First-principles data

compound; symmetry; case; method; remark; result
wurtzite GaN; P63mc; As on N's site next to Li on Ga's site, in its lowest form at each charge; HSEsol; not checked against measurements; "lowest principal value of the elastic dipole (positive if it expands the crystal) (charge 0) -3.8 eV; middle principal value of the elastic dipole (positive if it expands the crystal) (charge 0) 17.4 eV; highest principal value of the elastic dipole (positive if it expands the crystal) (charge 0) 21.4 eV"
quartz (O2Si); P3221; defect pair of substitutional N on the O site and substitutional Ge on the Si site, charge-state-specific ground-state geometry; DD-r2SCAN; not checked against measurements; "lowest principal value of the elastic dipole (positive if it expands the crystal) (charge -1, Fermi level at the valence band top) -0.5 eV; middle principal value of the elastic dipole (positive if it expands the crystal) (charge -1, Fermi level at the valence band top) 0.5 eV; highest principal value of the elastic dipole (positive if it expands the crystal) (charge -1, Fermi level at the valence band top) 5.0 eV"